crystal	system	method	remark	result
α-cristobalite SiO2(101) slab with F coverage 4.9 nm⁻² and 4.9 nm⁻² of additional HF	recoil ejection of HF from the surface, HF given 1.106 eV along the outward surface normal as one unit, without covalent bonds to the substrate, F 1.21 Å beneath the top atom, 1.63 nm² cell, T = 0 K, one MD run	r2SCAN molecular dynamics	may be off, as the trajectory didn't conserve energy well	spin magnetic moment within the atom-centered spheres of the HF at 154.3 fs into the trajectory 0.00 Bohr magnetons
Ru(CH2CHCHCH2)(PhEt) adsorbed on Ru(10-15) precovered with 5.9 NH per nm²	1.69 nm² cell, PhEt: ethylbenzene	r2SCAN+rVV10//rev-vdW-DF2	the same calculation in rev-vdW-DF2 missed its lab check on clean surfaces; the layer rearranges into a higher form than its reference, and a lower one may exist; the search may have missed a lower arrangement of the layer	adsorption energy (negative values indicate binding) -3.21 eV; ΔΔE_ads vs. clean surface (positive = weaker binding) 1.86 eV